Calculated properties

vdW-DF3-opt2 predicts that rhombohedral Al₇As₅Sb₂ (R3m) (remark: doubtful: it includes the strain energy of another functional's geometry) has an energy of formation of -0.38 eV per atom.

HSE06 hybrid DFT gives tetragonal Ba₂HfS₂Se₂ (I4/mmm) an energy of formation of -2.11 eV per atom.

HSE06 hybrid DFT predicts that rhombohedral Cs₄ZnAsP (R3m) has an energy of formation of -0.46 eV per atom.

r2SCAN meta-GGA gives cubic CdY₃N (Pm-3m) an energy of formation of -1.02 eV per atom.

HSE06 hybrid DFT predicts that cubic MgIrPtZn (F-43m) (remark: doubtful: it includes the strain energy of another functional's geometry) has an energy of formation of -0.58 eV per atom.

RPA@r2SCAN gives Ti3TaC (Pm-3m) an energy of formation of -0.25 eV per atom.

WC predicts that hexagonal ZrWC (P-62m) (remark: doubtful: it includes the strain energy of another functional's geometry) has an energy of formation of 0.04 eV per atom.

vdW-DF-C09 predicts that Na4IrO4 (C2/m) (remark: doubtful: it includes the strain energy of another functional's geometry) has an energy of formation of -1.40 eV per atom.

r2SCAN meta-GGA gives orthorhombic PbSi₂CGe₂ (Imm2) an energy of formation of 0.44 eV per atom.

DFT-LDA gives tetragonal HfScCu (P4/nmm) (remark: doubtful: it includes the strain energy of another functional's geometry) an energy of formation of -0.11 eV per atom.

OFR2 gives Li2In (I4/mmm) an energy of formation of -0.30 eV per atom.

HSE06 hybrid DFT gives stannite Ag₂ZnSiSe₄ (I-42m) an energy of formation of -0.48 eV per atom.